First-principles data

* methylated amorphous SiO2 as a model for SiOCH, with 2.8 Si–CH3 nm⁻² and 1.4 OH nm⁻², reaction CF3C2H4SH → C3H4F3S* + H* (by S-H scission, opening one of the surface's Si-O bonds), supercell area 1.45 nm², p_gas = 10 Pa: transition-state theory on ωB97M-V//r²SCAN+rVV10 (remark: r2SCAN+rVV10 missed its lab check on sticking probabilities; one patch of a glass that a learned potential made; the slab may have a lower form; with estimated vibrations) log10 of the rate constant from the adsorbed state in s⁻¹ at 250 °C -3.3